Simulation summary

With MACE-MPA-0 (machine-learned potential), we obtain for ZrCrCN (space group P3m1) an average volume per atom of 10.6 Å³/atom.
Calculations on a 2D form of BiSbSe3 (double layer, interlayer rotation 180°, Se at the Sb top site) with PBEsol+D3 (remark: doubtful) yield an ionisation energy of 5.50 eV.
Calculations on Mn2FeCoPt2Ni2 (space group P4mm) (periodic 1/1 multilayer) with GGA-PBE yield a N(E) within ~0.4 eV of E_F of 1.048 states/eV per atom, a spin polarization near the Fermi level of -32.33 % and a largest on-site spin moment of 3.287 μB.
With GGA-PBEsol, we obtain for Rb2KAuO (space group P4/mmm) an average volume per atom of 31.3 Å³/atom.
With GGA-PBEsol, we obtain for Mn2Cd2AsPI2 (space group P3m1) (periodic 2/2 multilayer) a calculated E_g of 0.00 eV.
With GGA-PBE, we obtain for ordered In0.5Al0.5P0.5As0.5 (space group Pm) an average volume per atom of 24.9 Å³/atom.
Calculations on HfZr3C2N2 (space group Pmm2) (2 + 2 superlattice) with r²SCAN yield a heat of formation of -1.59 eV per atom.
Calculations on a 2D form of ZrS2 (180°-twisted bilayer with S directly above non-interfacial S) with r²SCAN yield an E_vac − E_CBM of 5.32 eV.
Calculations on ordered Ba0.5Sr0.5CaNCl (space group R3m) (periodic 1/1 multilayer) with GGA-PBE (remark: doubtful) yield a hole eff. mass (directional harmonic avg.) of 3.955 m0.
With GGA-PBE, we obtain for Mg3In3SiGe (space group Pm) (periodic 1/1 multilayer) an average distance d_avg from Si to the 9 nearest atoms of 2.914 Å and an average distance d_avg from Ge to the 9 nearest atoms of 2.955 Å.
With rVV10, we obtain for LaPd2GaSb (space group Pma2) (2 + 2 superlattice) a N(E) within ~0.4 eV of E_F of 0.553 states/eV per atom.
Calculations on Be2YNbSiGe (space group P3m1) (periodic 1/1 multilayer) with r²SCAN yield an average volume per atom of 15.2 Å³/atom.
Calculations on ordered W0.5Mo0.5SeTe (space group P3m1) with r2SCAN+rVV10 yield an electron effective mass m* of 0.52 m0.
With r²SCAN, we obtain for ordered Sn0.5Ge0.5Se0.25S0.25Te0.5 (space group Pm) (periodic 1/1 multilayer) a hole eff. mass (directional harmonic avg.) of 0.217 m0.
Calculations on ordered Ba0.5Sr0.5Mg2Bi2 (space group P-3m1) (periodic 1/1 multilayer) with GGA-PBE yield a D_calc of 5.684 g cm⁻³, an average distance from each atom to its closest neighbor of 3.089 Å, a lattice constant a of 4.886 Å, a unit-cell parameter c of 16.36 Å, an average distance d_avg from Ba to the 6 nearest atoms of 3.591 Å and an average distance d_avg from Sr to the 6 nearest atoms of 3.468 Å.
Calculations on CuAuAgIn (space group P4/mmm) (periodic 1/1 multilayer) with WC yield a heat of formation of -0.04 eV per atom.
Calculations on HfZrN2 (space group C2/m) with GGA-PBE yield a calculated E_g of 0.00 eV.
With WC, we obtain for Ti4Ta2AlCrC4 (space group P-6m2) (periodic 1/1 multilayer) a N(E) within ~0.4 eV of E_F of 0.453 states/eV per atom, a spin polarization near the Fermi level of 3.46 % and a largest on-site spin moment of 2.576 μB.
Calculations on MoTeSe (space group R3m) with PBE+D3(BJ) yield an average volume per atom of 21.9 Å³/atom.
Calculations on ordered MgTe0.5Se0.5 (space group P4/mmm) (periodic 1/1 multilayer) with SevenNet-l3i5 (machine-learned potential) yield a compression modulus of 54 GPa.
Calculations on TaWMo4 (space group Cmmm) (1 + 1 superlattice) with EAM (force field) yield a compression modulus of 262 GPa.
Calculations on H2Cd2O2BrCl (space group P3m1) (periodic 3/3 multilayer) with LDA yield an electron effective mass m* of 0.26 m0.
Calculations on AgYTe2 (space group I-42d) with PET-OMat-S (machine-learned potential) yield a C44 of 5.45 GPa, a max. Γ phonon freq. (computed cell) of 174.6 1/cm, a Hill-averaged Poisson ratio of 0.436, a longitudinal sound velocity v_l (polycrystalline) of 2.815 km s⁻¹, a transverse acoustic velocity v_T in polycrystalline form of 0.945 km s⁻¹ and a Debye characteristic temperature from elastic data of 95.48 K.
With LDA, we obtain for ordered Hf0.75Ti0.25 (space group P4/mmm) a N(E) within ~0.4 eV of E_F of 1.595 states/eV per atom.
With PET-MAD-S 1.6+D3(BJ) (machine-learned potential), we obtain for NaAgCl2 (space group P4/nmm) (periodic 4/4 multilayer) a heat of formation of -1.42 eV per atom.
Calculations on Na2O (space group Pn-3m) with r²SCAN yield a heat of formation of -1.09 eV per atom. In the lab, Na2O (Fm-3m) shows a formation enthalpy of -415.2 kJ/mol, or -1.434 eV/atom (298 K).
With HSE, we obtain for CsRbSe (space group P4/nmm) (periodic 1/1 multilayer) a calculated E_g of 2.80 eV.
Calculations on ordered Hf0.5Zr0.5VRe (space group Pmma) (periodic 2/2 multilayer) with GGA-PBEsol yield a D_calc of 12.59 g cm⁻³, an average distance from each atom to its closest neighbor of 2.729 Å, a lattice constant a of 5.169 Å, a b of 5.199 Å, a unit-cell parameter c of 7.304 Å and an average distance d_avg from Hf to the 16 nearest atoms of 3.066 Å.
With LDA, we obtain for a 2D form of Bi2Te3 a calculated minimum direct band gap of 1.221 eV.
Calculations on HfSSe (space group P3m1) with rev-vdW-DF2 yield an average volume per atom of 23.5 Å³/atom.
With MACE-MPA-0 (machine-learned potential), we obtain for MoWSi2C4 (space group P3m1) (2 + 2 superlattice) a heat of formation of 0.15 eV per atom.
Calculations on a 2D form of BiSbSe2Te (parallel bilayer, Se-on-Te stacking) with rVV10 yield a calculated E_g of 0.48 eV.